Compound, Symmetry, System, Method, Density of states within about 0.4 eV of the Fermi energy [states/eV per atom]
Mo2Si, I4/mcm, "Cr substituting for Mo, 1 in 16", r2SCAN, 0.716
V2Rh3Pt, "Cmmm, no. 65", -, optPBE-vdW, 1.017